Computed values

Formula	Symmetry	System	Method	Remark	Result
Sn3Cu2	-	slab cut parallel to the (0001) plane, about 13 Å thick, with Al for the outermost Sn	PBEsol+SOC	doubtful	DOS within ~0.2 eV of E_F 0.517 states/eV per atom
GaIrSrBa	Cm	-	optB86b-vdW	-	DOS within ~0.4 eV of E_F 0.839 states/eV per atom
HgZn5Te6	P-4m2	neutral Zn interstitial, 24-atom cell	HSE06 hybrid DFT	-	calculated energy of the lowest unoccupied state relative to the highest occupied state 0.190 eV
Nb2Mo2O11	R-3m	sheet, 2 layers	HSE12	-	calculated band-gap energy 4.11 eV
Pd5Rh(100) surface	Cmmm	7.7 Å film	r2SCAN meta-GGA	-	average nearest-neighbor distance 2.689 Å; distance between the top and bottom atomic planes of the slab 5.841 Å; smallest interatomic separation 2.644 Å
VLiSi2O6	C2/c	-	HSE06 hybrid DFT	-	calculated band-gap energy 3.17 eV
CuCo(100) surface	P4/nmm	5.4 Å film	DFT (PBEsol)	-	net spin moment 0.85 Bohr magnetons per atom
Sb2AsS2	C2/m	-	HSE06+D3	-	unit-cell edge length a 10.78 Å; lattice parameter b 3.934 Å; unit cell dimension c 12.43 Å; interaxial angle β in the conventional cell 114.5 deg
Au3Sb2	-	slab cut parallel to the (0001) plane, about 8 Å thick, with Pt for the outermost Au	WC	-	work function φ 4.79 eV
Sn3In5Au3Cu	Cm	-	r2SCAN meta-GGA	-	crystallographic density D_x 9.337 g/cc; average nearest-neighbor distance 2.786 Å; unit-cell edge length a 9.273 Å; lattice parameter b 9.266 Å; unit cell dimension c 8.030 Å; interaxial angle β in the conventional cell 125.2 deg
BaSrTe2	P4/mmm	-	MS0	-	volume 41.4 Å³ per atom
copper germanium selenide (Cu2GeSe3)	Cmc2_1	(100) surface, 17.5 Å film	MS-PBEl	-	EA 4.24 eV
Pd6TaCa	P4/mmm	neutral vacancy on the Ta sublattice, 32-atom cell	DFT (PBEsol)	doubtful	DOS within ~0.4 eV of E_F 0.719 states/eV per atom
AlIn2P3(010) surface	Cmc2_1	10.5 Å film	DFT (PBEsol)	-	γ_surf 0.63 J/m²
Al2NiSr(110) surface	Cmcm	7.7 Å film	r2SCAN meta-GGA	-	work function φ 2.87 eV
GaIn3PAs3(010) surface	Cm	10.5 Å film	PET-OMat-S (machine-learned potential)	-	γ_surf 0.47 J/m²